DFT results

| formula | case | functional | remark | molecular ΔE_ads (negative for binding) [eV] |
|---|---|---|---|---|
| amorphous SiO2 with 4.1 OH per nm², carrying the product of O-H* + Mo(cht)(CO)3 → O-Mo(CO)3(cht·H)* | H2 adsorbed, 1.45 nm² periodic slab model | r2SCAN+rVV10 | not checked against measurements; one patch of a glass that a learned potential made; the slab has a lower form | -0.15 |
| pristine W(110) | bis(cyclopentadienyl)dimethylhafnium adsorbed on a full inhibitor layer of ethanol (bound by EtOH → C2H5O* + ½ H2; 6.7 per nm²), 1.48 nm² periodic slab model | optB88-vdW//r2SCAN+rVV10 | not checked against measurements | -0.78 |
| TiN(111) terminated by a full O overlayer where the next N plane would sit, with one H per three O | butanal adsorbed, 0.93 nm² periodic slab model | r2SCAN+rVV10 | not checked against measurements | -0.79 |
| amorphous HfO2 with 6.7 OH/nm² | (cyclopentadienyl)tris(dimethylamido)hafnium adsorbed on a full inhibitor layer of trimethoxy(propyl)silane (bound by Si(nPr)(OMe)3 + H* → SiC5H13O2* + CH4O; 2.5 per nm²), less one molecule per cell,, 1.19 nm² periodic slab model | r2SCAN+rVV10 | not checked against measurements; one patch of a glass that a learned potential made | -1.06 |